Computed values

diamond-cubic germanium (Fd$\bar{3}$m), substitutional arsenic impurity (As$_{\mathrm{Ge}}$), +1 charge state, 1 × 10²⁰ defects per cm³, at 300 K within the relaxation time approximation, excluding scattering by free carriers; HSE06 (partly with r2SCAN force constants) + T-matrix and Boltzmann transport (remark: the same calculation in r2SCAN missed its lab check on dopants that give free carriers); upper cutoff frequency for 50% of the cumulative phonon thermal conductivity: 1.5 THz; cutoff phonon mean free path for 50% accumulation of κ$_{lat}$: 460 nm